1. GaVMg₂O₅ [Cc, #9]: PBE+U largest spin moment on one atom 1.890 μB
2. GeIn3SbSe7 [P3m1], -2.25% biaxial strain in the (0001) plane, other dimensions held: rVV10 mean distance to the nearest neighbour 2.762 Å, shortest distance from Ge to its first shell of neighbours 2.818 Å, longest distance from Ge to its first shell of neighbours 2.838 Å